Compound, System, Theory, Remark, log10 of the forward rate constant in s⁻¹ at 200 °C, log10 of the forward rate constant in s⁻¹ at 300 °C, log10 of the forward rate constant in s⁻¹ at 400 °C, log10 of the unblocked reaction probability per gas-surface encounter at 300 °C (no blocking by the layer)
the reaction Mo(N(CH3)2)4* → Mo(N(CH3)2)3* + N(CH3)2* on Mo(110) precovered with 11.4 H per nm², 1.75 nm² cell, harmonic transition-state theory on rev-vdW-DF2, "this method missed its lab check on clean surfaces' barriers; may be too fast, as any rise to the separated fragments isn't counted", 10.8, 11.0, 11.2, 0.0